DFT results

optB88-vdW//r2SCAN+rVV10 predicts that the reaction Hf(NEtMe)4 → Hf(NEtMe)3* + NEtMe* (Hf(NEtMe)4 = tetrakis(ethylmethylamido)hafnium) at a full inhibitor layer of ethanol (bound by EtOH → C2H5O* + ½ H2; 6.7 per nm²), less one molecule per cell, on bare W(110) (1.48 nm² cell) (remark: not checked against measurements; a higher saddle may lie on the way; from a constrained structure, not a true saddle; the reference layer relaxed to a lower form) has an ETS relative to the separated reactants of 2.74 eV, an activation energy Ea referenced to the adsorbed state of 3.80 eV and an ETS(inhibited) − ETS(uninhibited), each at its best site of 5.42 eV.

HSE06 on r2SCAN geometries predicts that an O atom (of a hydroxyl; neighbours Ga at 1.98 Å (which has 4 O), Zn at 2.07 Å (5 O), Zn at 2.10 Å (4 O); H at 0.975 Å; 0.97 Å from the defect) at interstitial H (charge -1; as a hydroxyl; nearest metals Ga at 2.4 Å, Zn at 2.5 Å, Zn at 2.6 Å, Zn at 2.7 Å and Ga at 2.9 Å) in a-In–Ga–Zn–O with cation ratio In:Ga:Zn = 1:3:6 (remark: such values missed their lab check; a learned potential made the glass; metals trap two of the electrons, and in HSE06 such forms are almost never as stable as charge +1; includes a lasting rearrangement of the glass) has a C_Q (e²qQ/h) of ¹⁷O of -5.70 MHz and a quadrupolar asymmetry parameter ηQ of 0.04.